DFT results

With r2SCAN on r2SCAN+rVV10 geometries, we obtain for a surface O atom (bonded to H and Si; accepting an H bond from O, donating an H bond to O; level with the surface's top heavy atom; one of 5 alike) of α-quartz SiO2(10-10) with 7.6 vicinal silanols per nm² a Q_Bader of O (ground state) of -1.50 e and a final-state Bader charge of O, including the core-hole charge of -1.03 e.

With r²SCAN, we obtain for F on O's site in monoclinic HfO2 [P21/c] (charge -1, on the O site with 3 Hf at 2.04 to 2.14 Å, atom: O with 3 Hf at 2.02 to 2.12 Å, 2.7 Å from the defect) a QTAIM atomic charge of O in the ground state of -1.30 e and a change in O Bader charge relative to the perfect crystal of -0.01 e.

Calculations on an Al substitutional on Ga paired with a Mg substitutional on Zn in monoclinic InGaZnO4 (indium gallium zinc oxide) [P2/m] (Ga and Zn ordered in rows, charge 0, atom: O with 1 Al at 1.80 Å, 1 Mg at 1.97 Å, 1 Zn at 1.98 Å and 1 Ga at 2.19 Å, 1.8 Å from the defect) with r²SCAN yield a QTAIM atomic charge of O in the ground state of -1.52 e and a change in O Bader charge relative to the perfect crystal of -0.22 e.

With r2SCAN on r2SCAN+rVV10 geometries, we obtain for a surface O atom (bonded to H, and to O of the adsorbate; accepting an H bond from O; 0.2 Å above the adsorbate-free surface's top heavy atom) beside reacted atomic O (turned into HO2 (with OH from the slab, on Al)) on amorphous Al2O3 with a surface OH density of 7.2 nm⁻² (coverage 0.90 per nm²) (remark: one small patch, and a learned potential made the glass; the surface is metastable, as it has a lower form; other products may be lower; less sure, as electrons probably drifted into a level that the hole pulls down) a final-state Bader charge of O, including the core-hole charge of -0.43 e.

Calculations on an Al substitutional on Zn paired with a Sn substitutional on Zn in wurtzite ZnO [P63mc] (charge +1) with r²SCAN yield a Bader charge of one O atom 3.8 Å from the defect center of -1.28 e, a mean QTAIM charge q(Zn) of 4 atoms 4.1 Å from the centre of the defect of 1.27 e, a Bader charge of one O atom 4.6 Å from the defect center of -1.28 e and a mean QTAIM charge q(Zn) of 2 atoms 4.6 Å from the centre of the defect of 1.27 e.

With r²SCAN, we obtain for a Ta substitutional on Zr in baddeleyite (ZrO2) (charge +1, atom: O with 1 Ta at 1.94 Å and 2 Zr at 2.15 to 2.23 Å, 1.9 Å from the defect) a QTAIM atomic charge of O in the ground state of -1.25 e and a change in O Bader charge relative to the perfect crystal of 0.05 e.

With r²SCAN, we obtain for an Y vacancy defect in cubic Y2O3 [Ia-3] (charge -3, on the Y site with 6 O at 2.28 Å, atom: O with 3 Y at 2.13 to 2.24 Å, 2.6 Å from the defect) a QTAIM atomic charge of O in the ground state of -1.42 e and a change in O Bader charge relative to the perfect crystal of 0.05 e.

With r²SCAN, we obtain for an O atom (bonded to 2 Hf at 2.07 to 2.25 Å and 2 Zr at 2.20 to 2.28 Å; 3.7 Å into the orthorhombic Hf0.5Zr0.5O2 from the electrode's outer plane that the polarization points towards) in a stack of orthorhombic Hf0.5Zr0.5O2 between TiN(111) electrodes with 5.6 more O per nm² (remark: one small model of the interface; the oxide has a head-to-head domain wall) a topological (Bader) charge of O in the ground state of -1.39 e.